Calculated properties

At the HSE level, Cs$_3$Bi$_2$Cu$_3$O$_6$ (space group R$\bar{3}$m, no. 166) shows a ΔH$_f$ of -0.99 eV/atom.
At the r²SCAN level, Mg$_{13}$Ti$_3$O$_{14}$ (space group Pm$\bar{3}$m, no. 221) shows a ΔH$_f$ of -2.67 eV/atom.
At the r²SCAN level, LiHg$_2$ (space group P6/mmm, no. 191) shows a ΔH$_f$ of -0.24 eV/atom. In experiments on LiHg2 (phase not stated), the formation enthalpy is -104.4 kJ/mol, or -0.3607 eV/atom.
According to HSE, Tl$_2$GeO$_3$ (space group P2$_1$, no. 4) (without spin polarization) has a ΔH$_f$ of -1.18 eV/atom.
According to r²SCAN, Ni$_6$Ge$_3$Sb (space group Amm2, no. 38) has a ΔH$_f$ of -0.26 eV/atom.
According to r²SCAN, MgZr$_{16}$HgC$_8$Te$_6$ (space group P$\bar{6}$, no. 174) has a ΔH$_f$ of -0.93 eV/atom.
According to r²SCAN, Hf2Hg2N (space group P-3m1) has a ΔH$_f$ of -0.85 eV/atom.
According to r²SCAN, Al3(NH)(NH2)N2 (space group P21) has a ΔH$_f$ of -1.09 eV/atom.
At the r2SCAN+rVV10 level, KLi$_2$NbS$_4$ (space group I$\bar{4}$2m, no. 121) shows a ΔH$_f$ of -1.36 eV/atom.
According to r²SCAN, W$_2$Ru$_5$BeB$_2$ (space group P4/mbm, no. 127) has a ΔH$_f$ of -0.32 eV/atom.
According to r²SCAN, CoSbTe (space group P21/c) has a ΔH$_f$ of -0.18 eV/atom.
According to r²SCAN, TlGd$_9$O$_{14}$ (space group R3m, no. 160) has a ΔH$_f$ of -3.48 eV/atom.
According to r²SCAN, Pt$_3$Ga$_5$ (space group I4/m, no. 87) has a ΔH$_f$ of -0.60 eV/atom.
According to r²SCAN, GaAl$_2$GeSiAs$_3$ (space group R3m, no. 160) has a ΔH$_f$ of -0.39 eV/atom.
According to r2SCAN+rVV10, La5Ni3Ga2Si3BrF (space group R3m) has a ΔH$_f$ of -1.21 eV/atom.
At the r2SCAN+rVV10 level, MgGa$_2$Se$_4$ (space group Pnnm, no. 58) shows a ΔH$_f$ of -0.87 eV/atom.